Simulation summary

When the reaction CuI* → Cu* + I* on Cu(111) is calculated with optB88-vdW//rev-vdW-DF2 (remark: this method puts whole depositions too far uphill), the surface reaction energy ΔE, each adsorbate in its own cell is 0.04 eV.